At the r2SCAN+rVV10 level, the Li(110)/MnAs(101̄0) interface shows a work of separation W_sep of 1.89 J/m^2, a shortest interatomic distance across the interface of 2.50 Å and a contact potential difference V_CPD of -1.61 eV.
According to r2SCAN with HSE06 band edges, Mn₃Sr in contact with a-HfO₂ (remark: a learned potential made the glass; doubtful) has a p-type barrier height of 4.62 eV.
According to r2SCAN+rVV10, the InSb(110)/LaOF(100) interface has a work of separation W_sep of 0.383 J/m^2, a shortest interatomic distance across the interface of 2.10 Å and an interface dipole (ID) of 1.44 eV.
At the r2SCAN+rVV10 with HSE06 band edges level, hexagonal Si₃N₄(101̄0) on Ge(110) shows a ΔEv (Si₃N₄ relative to Ge) of -2.14 eV and a ΔEc (Si₃N₄ relative to Ge) of 2.98 eV.